When Cd$_2$O$_4$SnZn in Pmm2, No. 25 ([001] axis strained uniaxially by -0.5%) is calculated with PBE+D3, the computed band gap is 0.89 eV.
When Na2PO8I in P3 is calculated with SevenNet-0 (machine-learned potential) (remark: without LO-TO splitting), the highest-frequency Γ mode without LO–TO splitting is 979 cm^-1.
As measured, Al0.5In0.5P (alloy, F-43m) has a smallest direct gap of 2.61 eV (film, 6e+17 carriers per cm³, p-type cladding layer in laser structure, photoreflectance). We ran GW (G0W0 from PBE) on AlInP$_2$ in P3m1, No. 156 and found that its computed band gap is 2.11 eV.
When L12 Pd$_3$Ti is calculated with PBE, the average Fermi velocity is 2.599 10⁵ m/s.